{"compound": "MgZn4Te5", "space_group": "Cm", "system": "neutral Zn vacancy (site 1 of 4), 30-atom cell", "method": "PBEsol", "average outward breathing displacement of the defect's nearest neighbours [angstrom]": -0.173, "largest displacement magnitude among host-lattice atoms [angstrom]": 0.222}